SG4 predicts that trigonal CaMg5P4 (P-3m1, #164) has an effective mass of electrons of 0.40 mₑ. r²SCAN-L predicts that orthorhombic Mg3BeSeTe3 (Pmm2, #25) has an effective mass of electrons of 0.28 mₑ. r²SCAN gives monoclinic Na2BiInS4 (P2/m, #10) an effective mass of electrons of 0.27 mₑ. LDA gives AgBS2 (I-42d) an effective mass of electrons of 0.36 mₑ. GGA-PBEsol predicts that trigonal Ba3HfTi2O9 (P-3m1, #164) has an effective mass of electrons of 0.62 mₑ. HSE06 gives rhombohedral magnesium germanium nitride (MgGeN2) (R3m, #160) an effective mass of electrons of 0.19 mₑ. SG4 gives tetragonal Li2BeSiTe4 (I-4, #82) an effective mass of electrons of 0.62 mₑ. TASK gives KTaF6 (R-3m) (remark: doubtful) an effective mass of electrons of 8.59 mₑ.